Simulation summary

Crystal & Space group & Case & lab value & Functional & Result \\
\hline
HfCl$_{4}$ (hafnium(IV) chloride) & No. 2 & neutral Hf vacancy defect, Cl-rich limit, 30-atom supercell & - & PET-OMat-S+D3(BJ) (machine-learned potential) & E$_{form}$ -0.25 eV \\
NbO$_{4}$W(0 1 0) & No. 65 & 10.6 Å slab & - & DFT (PBEsol) & average DOS within approximately ±0.2 eV of the Fermi level 0.479 states/eV per atom \\
SnSi3Ge4 & Pm & - & - & DFT (PBE) & calculated HOMO-LUMO energy gap ΔE$_{HL}$ 0.000 eV \\
body-centered cubic molybdenum(1 1 0) & - & 4.4 Å slab & Mo (bcc, Im-3m): mean surface energy 2.2 J/m² & DFT (PBEsol) & specific surface energy 3.05 J/m2 \\